Computed values

Crystal & Space group & Case & Theory & Result & expt. \\
\hline
silver telluride (Ag2Te3) & R-3m, No. 166 & - & r2SCAN+rVV10 & ω_p (E ∥ a) 5.76 eV; plasma frequency ω_p along b 5.76 eV; c-axis plasma frequency 5.89 eV; plasma frequency maximized over polarization directions 5.89 eV & - \\
Rh3InBi2 & P-6m2 & (10-10) surface & r2SCAN+rVV10 & surface energy per unit area 1.30 J m-2 & - \\
InGaO3 & R3c & temperature: 300, carriers: electrons, doping: 19 & AMSET in r2SCAN with spin-orbit coupling & AMSET electron drift mobility at T = 300 K 317 cm² V⁻¹ s⁻¹; thermoelectric power from AMSET for 10¹⁹ electrons/cm³ at 300 K -97 μV/K; AMSET-calculated power factor (PF) at 300 K, maximised over electron concentration 3.5 μW/(cm K²) & InGaO3 (C2/m): electron mobility 10 cm²/(V s) (film, 4e+20 carriers per cm³, Hall mobility) \\
intermetallic Ca3MgPd2Ag & Cmcm, No. 63 & - & r²SCAN & computed band gap 0.00 eV & - \\
zinc tin oxide (ZnSnO2) & C2/m, No. 12 & - & r²SCAN & lattice contribution to the thermal conductivity at 300 K, maximized over direction (Boltzmann equation, r2SCAN functional) 3.32 W m⁻¹ K⁻¹ & - \\
Sc3Se4 & Cmmm & (201) surface & r²SCAN & work function Φ 3.82 eV & - \\
LiCaSn & P-6m2 & - & r²SCAN & net magnetic moment μ 0.00 μB per atom & - \\
VWO5 & P-1 & - & r2SCAN+U, with HSE06's ε∞ & Δn(0) 1.29 & - \\
palladium beryllium boride (Pd2BeB) & Amm2, No. 38 & - & GGA-PBEsol & atomic volume 10.5 A^3/atom & - \\
intermetallic YGa2Al2 & I4/mmm, No. 139 & - & r²SCAN & incompressibility 84 GPa & - \\
scandium magnesium nitride (Sc3Mg7N2) & R-3m, No. 166 & - & r²SCAN & lowest principal value of ρ_e-ph at 300 K from the r2SCAN functional 9.54 μΩ cm; ρ_max/ρ_min over crystal directions in r2SCAN 10.56; ρ_ph(77 K) from Ziman's formula with r2SCAN 1.27 μΩ cm; r2SCAN phonon-limited TCR at 300 K 0.411 % per K; τ_Drude (300 K, r2SCAN) 22.0 fs; ħω_p (r²SCAN) 4.04 eV & - \\
BaAg4Cd & P6/mmm & - & GGA-PBEsol & ΔE_f -0.11 eV/atom & - \\